| crystal | space group | case | functional | remark | ΔEf [eV per atom] |
|---|---|---|---|---|---|
| Ir₄PtNi | Pm | - | MACE-MPA-0 (machine-learned potential) | - | 0.07 |
| SrH₂F₄ | Fddd | - | r²SCAN | - | -2.82 |
| Rb₂CsNbO₄ | Ama2 | - | GGA-PBEsol | - | -2.18 |
| YZrN₂ | P4/mmm | - | PET-OMat-S (machine-learned potential) | - | -1.78 |
| AlMoIrRh | Pmmm | - | RPA@r²SCAN | - | -0.28 |
| Mg2LaTaO6 | R3 | - | DFT-LDA | doubtful: it includes the strain energy of another functional's geometry | -3.29 |
| Ru₆CoCu | Pm-3 | - | LAK | doubtful: it includes the strain energy of another functional's geometry | 0.37 |
| Nb3V3Fe2 | Fmmm | Fmmm order with 50% unlike pairs | SCAN+rVV10 | doubtful: it includes the strain energy of another functional's geometry | 0.05 |
| TiSnPtTe₆ | Cm | - | TPSS | doubtful: it includes the strain energy of another functional's geometry | -0.35 |
| Sr₃Bi₂O₄Te₂ | R-3m | - | rVV10 | - | -1.77 |
| Cu₂CdGeTe₄ | I-4 | - | MACE-MPA-0+D3(BJ) (machine-learned potential) | - | -0.09 |
| KCd₂Hg₂As₃ | R-3m | - | MACE-MPA-0 (machine-learned potential) | - | -0.15 |